magnesium hafnate (space group R3c) was studied in r²SCAN+rVV10, where its formation energy equals -3.5 eV/atom.

LaNbO6Te (space group P-1) was studied in HSE, where its computed band gap equals 4.9 eV.

Ni8Mo (space group I4/mmm) was studied in r²SCAN, where its mean ε2 of the transitions between bands from 800 to 2500 nm equals 70.9, its mean absorption of a small sphere in water from 700 to 1350 nm equals 2.4 μm² per μm³ and its mean absorption of a small sphere in water from 400 to 700 nm equals 9.7 μm² per μm³.

FeCa2SbO6(101) (space group P21/m) was studied in r²SCAN, where its surface energy equals 1.1 J/m2.

TiGe2O6 (space group P42/mnm) (temperature: 300) was studied in r²SCAN+U+rVV10, where its lattice thermal conductivity in its best direction at 300 K by the Boltzmann equation in r2SCAN+U equals 24.85 W/(m K), its mean lattice thermal conductivity with one isotope of each element at 300 K by the Boltzmann equation in r2SCAN+U equals 21.91 W/(m K), its share of the heat-carrying phonons' scattering that is by four-phonon collisions at 300 K by the Boltzmann equation in r2SCAN+U equals 3.2 %, its free path beyond which half of the heat is carried at 300 K by the Boltzmann equation in r2SCAN+U equals 59.8 nm, its lattice thermal conductivity along a at 300 K by the Boltzmann equation in r2SCAN+U equals 19.43 W/(m K) and its lattice thermal conductivity along b at 300 K by the Boltzmann equation in r2SCAN+U equals 19.43 W/(m K).

Within r²SCAN, RuW3Ta4 (space group Im-3m) is found to have a formation energy of -0.2 eV/atom.

Ga2Se5 (space group C2/c) was studied in r²SCAN, where its formation energy equals -0.5 eV/atom.

Within r²SCAN, β-tantalum oxynitride (space group P21/c) is found to have a distance of the first peak above the first inflection of 2.1 eV.

magnesium zirconate (space group R3c) was studied in r²SCAN+rVV10, where its volume equals 11 Å³/atom.

palmierite-type Nb2Ba3O8(10-11) was studied in r²SCAN, where its ionization potential equals 4.7 eV.

Within r²SCAN+U, V16Bi3O32 (space group P1) is found to have a computed band gap of 0.2 eV.

stannite-type InZn2CuS4(001) was studied in r²SCAN+rVV10, where its surface energy equals 0.9 J/m2.

chalcopyrite ZnSiAs2 (space group I-42d) (temperature: 300, mass of: Zn, mass: 112.4) was studied in Boltzmann equation in r²SCAN+rVV10, with Zn's mass set to 112.4, where its share of the lattice thermal conductivity that is tunnelling between modes at 300 K by the Boltzmann equation in r2SCAN, with one element's mass changed equals 0.84 %, its share of the heat-carrying phonons' scattering that is by four-phonon collisions at 300 K by the Boltzmann equation in r2SCAN, with one element's mass changed equals 8.6 %, its free path beyond which half of the heat is carried at 300 K by the Boltzmann equation in r2SCAN, with one element's mass changed equals 304.2 nm, its lattice thermal conductivity along a at 300 K by the Boltzmann equation in r2SCAN, with one element's mass changed equals 14.69 W/(m K), its lattice thermal conductivity along b at 300 K by the Boltzmann equation in r2SCAN, with one element's mass changed equals 14.69 W/(m K) and its lattice thermal conductivity along c at 300 K by the Boltzmann equation in r2SCAN, with one element's mass changed equals 14.02 W/(m K).

Within r²SCAN+rVV10, rubidium disulfide(11-20) (space group P-62m) (remark: may be polar) is found to have a surface energy of 0.4 J/m2.

Within anisotropic Eliashberg theory in r²SCAN, Al2Y6N (space group Fm-3m) is found to have a superconducting temperature by anisotropic Eliashberg theory in r2SCAN, with any correction for spin-orbit coupling of 5.2 K.

Hf2YN3 (space group P-3m1) was studied in r²SCAN, from the optical spectrum, where its plasma energy of the free electrons equals 6.83 eV.